hexagonal Mn$_3$Ge in P6$_3$/mmc, no. 194, -2.25% [0001] uniaxial strain by r²SCAN (remark: without LO-TO splitting) → highest zone-center phonon frequency 274 cm⁻¹
SrCa$_2$Zn$_2$ in Cmmm, no. 65 by HSE → lowest optical phonon at the zone centre (negative if imaginary) 67.74 cm⁻¹